monoclinic Hf$_{2}$Rh$_{2}$BiAs (No. 6) / r2SCAN meta-GGA / calculated lowest direct bandgap 0.48 eV / calculated band gap in the presence of spin-orbit coupling 0.47 eV
cubic Rb$_{2}$AgPBr$_{6}$ (No. 225) / HSE06 hybrid DFT / calculated lowest direct bandgap 2.29 eV / calculated band gap in the presence of spin-orbit coupling 0.95 eV
LaNb3O9 (P21/m) / HSE06 hybrid DFT / calculated lowest direct bandgap 4.07 eV / calculated band gap in the presence of spin-orbit coupling 4.03 eV; vs experiment: LaNb3O9 (perovskite): band gap = 3.22 eV
tetragonal Ba$_{2}$HfO$_{4}$ (No. 139) / GW (G₀W₀@r²SCAN) / calculated lowest direct bandgap 5.53 eV / spectral weight of the quasiparticle peak at the VBM 0.77 / quasiparticle weight at the conduction band minimum 0.85 / calculated band gap in the presence of spin-orbit coupling 5.32 eV / calculated direct gap E$_{g}$,dir with spin-orbit coupling included 5.47 eV